Calculated properties

1. CaLa$_{2}$Ir (R$\bar{3}$m): PET-OMAD-S (machine-learned potential) enthalpy of formation -0.38 eV/atom
2. BaMg$_{2}$AgGa (I4mm), neutral Ag-on-Ga antisite (AgGa), 25-atom simulation cell, with respect to the elemental phases: MS-B86bl (remark: doubtful: it includes the strain energy of another functional's geometry) E$_{form}$ 0.23 eV
3. ordered In$_{0.8}$Al$_{0.2}$As(100) surface (I$\bar{4}$), 4.7-Å-thick slab: DFT (PBEsol) (remark: doubtful) E$_{vac}$ − E$_{F}$ 4.34 eV
4. Pd$_{12}$AgSn$_{3}$ (P4/mmm), neutral Pd vacancy (VPd) (site 5 of 5), 32-atom simulation cell: DFT (PBEsol) D(E) averaged from about 0.4 eV below to about 0.4 eV above E$_{F}$ 0.684 states/eV per atom
5. Hf$_{6}$CoPd$_{2}$(010) surface (Amm2), 20.6-Å-thick slab: DFT (r2SCAN) average nearest-neighbor distance ⟨d$_{NN}$⟩ 2.652 angstrom, film thickness (nucleus to nucleus) 18.70 angstrom, smallest interatomic separation 2.510 angstrom
6. Zr$_{2}$CuTe$_{4}$ (Fd$\bar{3}$m), neutral Zr-on-Cu antisite (ZrCu), 28-atom simulation cell: vdW-DF3-opt2 D(E) averaged from about 0.4 eV below to about 0.4 eV above E$_{F}$ 0.667 states/eV per atom
7. corundum-type V2O3 (R-3c), (10-11) surface, 4.0 Å film: hybrid DFT (HSE06) net spin moment 0.40 Bohr magnetons per atom
8. Fe$_{2}$Ir(001) surface (Cmcm), 8.0-Å-thick slab: DFT (PBEsol) (remark: not the ground state; doubtful) average nearest-neighbor distance ⟨d$_{NN}$⟩ 2.506 angstrom, film thickness (nucleus to nucleus) 6.114 angstrom, smallest interatomic separation 2.497 angstrom